Simulation summary

With PBE+U, we obtain for VI3O9 (P63) an E_form of -1.15 eV/atom.